Computed values

CsHg₂GaTe₄ (No. 23); PET-OMat-S (machine-learned potential); lowest optical-branch frequency at the BZ center (negative for an imaginary mode): 15.76 1/cm
Ti₂ZrMoSe₈ (No. 12), +1.5% biaxial strain in the (100) plane; hybrid DFT (HSE06); magnetic moment per atom: 0.17 μ_B/atom
BaFeCoP₂O₈ (No. 146); DFT (r2SCAN); magnetic moment per atom: 0.54 μ_B/atom
Sn₂ZrS₃Te₃ (No. 156); r2SCAN+rVV10; a: 3.863 Å; lattice constant c: 19.15 Å; crystal density: 5.419 g/cm^3; ⟨dNN⟩: 2.738 Å